Within DFT (r2SCAN), the neutral Sc self-interstitial (Sc<sub>i</sub>) in Y<sub>3</sub>ScO [Pm-3m] (35 atoms per supercell) is found to have a density of states within about 0.4 eV of the Fermi level of 1.040 states/eV per atom. A neutral Cu vacancy (next to 5 Al, 2 Cu and 3 Pt) in Pt2Cu3Al4 [P2/m] (36-atom cell) was studied in DFT (r2SCAN), where its density of states within about 0.4 eV of the Fermi level equals 0.345 states/eV per atom. Neutral antisite S on the Sn sublattice (S<sub>Sn</sub>) in WTiSn<sub>2</sub>S<sub>8</sub> [C2/m] (24 atoms per supercell) was studied in r2SCAN+SOC (remark: doubtful: the cell's symmetry or starting geometry may have kept it from a lower structure), where its density of states within about 0.4 eV of the Fermi level equals 0.315 states/eV per atom. A Hf atom occupying a Sc lattice site (Hf<sub>Sc</sub>) (6-fold site) in Sc<sub>2</sub>CoSiGe [C2/m] (on 1 of 12 sublattice sites) was studied in rMS-RPBEl, where its density of states within about 0.4 eV of the Fermi level equals 0.608 states/eV per atom.